Simulation summary

Task: estimate the r2SCAN-L result for a sheet of HfZrSe3Te (space group C2/m) (2 layers).
Answer: theoretical band gap 0.23 eV

Task: estimate the HSE result for Ni substituting for Rh in BaRh2P2 (space group I4/mmm) (1 in 10).
Answer: density of states within about 0.4 eV of the Fermi level 0.451 states/eV per atom